Task: estimate the r2SCAN result for TlZnCl$_{4}$ in P-3.
Answer: average volume per atom 26.5 Å³/atom